compound; space group; method; remark; result; lab value
monoclinic AgZnInTe3; Cm, #8; HSE06; -; "phonon thermal conductivity along a at 300 K from the BTE with HSE06 force constants 2.90 W m-1 K-1; κ_lat along the b axis at 300 K from the phonon Boltzmann equation in HSE06 3.28 W m-1 K-1; BTE-predicted c-direction phonon thermal conductivity κ_ph at 300 K in HSE06 2.67 W m-1 K-1; cutoff MFP giving half of the total lattice thermal conductivity at 300 K by the BTE with the HSE06 hybrid functional 133.0 nm; directionally averaged lattice thermal conductivity κ_L of the isotopically pure crystal at 300 K from the HSE06 phonon BTE 2.98 W m-1 K-1; 4ph share of the total scattering rate of heat-carrying phonons at 300 K (HSE06 phonon BTE) 23.0 %"; -
zircon-type lutetium orthovanadate; I41/amd, #141; HSE06; -; "phonon thermal conductivity along a at 300 K from the BTE with HSE06 force constants 5.97 W m-1 K-1; κ_lat along the b axis at 300 K from the phonon Boltzmann equation in HSE06 5.97 W m-1 K-1; BTE-predicted c-direction phonon thermal conductivity κ_ph at 300 K in HSE06 7.39 W m-1 K-1; cutoff MFP giving half of the total lattice thermal conductivity at 300 K by the BTE with the HSE06 hybrid functional 26.5 nm; directionally averaged lattice thermal conductivity κ_L of the isotopically pure crystal at 300 K from the HSE06 phonon BTE 6.45 W m-1 K-1; 4ph share of the total scattering rate of heat-carrying phonons at 300 K (HSE06 phonon BTE) 7.0 %"; thermal conductivity 7.5 W/(m K) (single crystal, along a, undoped, approximate literature average), thermal conductivity 8 W/(m K) (single crystal, along c, undoped, approximate literature average)
monoclinic Ca2V3O8; C2/m, #12; HSE06; without scattering by spins, k-mesh untested; "phonon thermal conductivity along a at 300 K from the BTE with HSE06 force constants 4.96 W m-1 K-1; κ_lat along the b axis at 300 K from the phonon Boltzmann equation in HSE06 4.73 W m-1 K-1; BTE-predicted c-direction phonon thermal conductivity κ_ph at 300 K in HSE06 5.70 W m-1 K-1; directionally averaged lattice thermal conductivity κ_L of the isotopically pure crystal at 300 K from the HSE06 phonon BTE 5.14 W m-1 K-1; κ_L along the highest-κ_L direction (BTE, HSE06, 300 K) 5.72 W m-1 K-1"; -
rhombohedral InSbTe2; R3m, #160; HSE06+D3; without scattering by electrons; "phonon thermal conductivity along a at 300 K from the BTE with HSE06 force constants 0.94 W m-1 K-1; κ_lat along the b axis at 300 K from the phonon Boltzmann equation in HSE06 0.94 W m-1 K-1; BTE-predicted c-direction phonon thermal conductivity κ_ph at 300 K in HSE06 0.98 W m-1 K-1; κ_L along the highest-κ_L direction (BTE, HSE06, 300 K) 0.98 W m-1 K-1; directionally averaged lattice thermal conductivity κ_L of the isotopically pure crystal at 300 K from the HSE06 phonon BTE 0.96 W m-1 K-1"; -
MgB2O4; C2/c; HSE06; -; "phonon thermal conductivity along a at 300 K from the BTE with HSE06 force constants 14.19 W m-1 K-1; κ_lat along the b axis at 300 K from the phonon Boltzmann equation in HSE06 17.47 W m-1 K-1; BTE-predicted c-direction phonon thermal conductivity κ_ph at 300 K in HSE06 28.09 W m-1 K-1; cutoff MFP giving half of the total lattice thermal conductivity at 300 K by the BTE with the HSE06 hybrid functional 28.6 nm; directionally averaged lattice thermal conductivity κ_L of the isotopically pure crystal at 300 K from the HSE06 phonon BTE 19.53 W m-1 K-1; 4ph share of the total scattering rate of heat-carrying phonons at 300 K (HSE06 phonon BTE) 8.0 %"; -
monoclinic Zn2TeS; Cm, #8; HSE06; -; "phonon thermal conductivity along a at 300 K from the BTE with HSE06 force constants 9.85 W m-1 K-1; κ_lat along the b axis at 300 K from the phonon Boltzmann equation in HSE06 11.51 W m-1 K-1; BTE-predicted c-direction phonon thermal conductivity κ_ph at 300 K in HSE06 9.87 W m-1 K-1; cutoff MFP giving half of the total lattice thermal conductivity at 300 K by the BTE with the HSE06 hybrid functional 163.5 nm; directionally averaged lattice thermal conductivity κ_L of the isotopically pure crystal at 300 K from the HSE06 phonon BTE 10.80 W m-1 K-1; four-phonon contribution to the total scattering rate of heat-carrying phonons at 300 K (HSE06) 14.6 %"; -
haydeeite (Cu3Mg(OH)6Cl2); -; HSE06+D3; without scattering by spins; "phonon thermal conductivity along a at 300 K from the BTE with HSE06 force constants 6.01 W m-1 K-1; κ_lat along the b axis at 300 K from the phonon Boltzmann equation in HSE06 6.01 W m-1 K-1; BTE-predicted c-direction phonon thermal conductivity κ_ph at 300 K in HSE06 2.25 W m-1 K-1; κ_L along the highest-κ_L direction (BTE, HSE06, 300 K) 6.01 W m-1 K-1; directionally averaged lattice thermal conductivity κ_L of the isotopically pure crystal at 300 K from the HSE06 phonon BTE 4.86 W m-1 K-1"; -
Tm2PtN2; I4/mmm; HSE06; "without scattering by electrons; metallic, and in good metals electrons carry most of the heat; the lattice part leaves out scattering by electrons, so may be too high"; "phonon thermal conductivity along a at 300 K from the BTE with HSE06 force constants 14.40 W m-1 K-1; κ_lat along the b axis at 300 K from the phonon Boltzmann equation in HSE06 14.40 W m-1 K-1; BTE-predicted c-direction phonon thermal conductivity κ_ph at 300 K in HSE06 12.69 W m-1 K-1; directionally averaged lattice thermal conductivity κ_L of the isotopically pure crystal at 300 K from the HSE06 phonon BTE 13.91 W m-1 K-1; κ_L along the highest-κ_L direction (BTE, HSE06, 300 K) 14.40 W m-1 K-1"; -